Calculated properties

crystal; case; theory; ground-state partial charge on Ru from Bader analysis [e]; final-state Bader charge of Ru, including the core-hole charge [e]
bare Ru(0001) slab; "surface Ru atom (bonded to 9 Ru, and to F of the adsorbate; level with the adsorbate-free surface's top heavy atom; one of 3 alike) beside adsorbed atomic F, coverage 0.99 per nm²"; r2SCAN on r2SCAN+rVV10 geometries; 0.12; -0.15
bare RuAl(110); "surface Ru atom (bonded to H, 6 Al and 4 Ru, and to C and Al of the adsorbate; 0.2 Å above the adsorbate-free surface's top heavy atom) beside intact adsorbed AlEt3, coverage 1.00 per nm²"; r2SCAN on r2SCAN+rVV10 geometries; -1.67; -1.47